compound	system	method	remark	Ir 4f7/2 core-level binding energy (CLBE, Fermi-level reference, aligned to one measured peak) [eV]	Ir 4f7/2 BE shift from the substrate signal [eV]
0.25 ML O(fcc)/Ir(111)-(2×2)	surface Ir atom (bonded to 9 Ir, and to Cl of the adsorbate; 1.2 Å below the adsorbate-free surface's top heavy atom) beside intact adsorbed SiMeCl3, coverage 0.98 per nm²	PBEsol ΔSCF on r²SCAN+rVV10 geometries	its lab check passed, but had no case like this; at best metastable, as a reacted form is lower	60.29	-0.51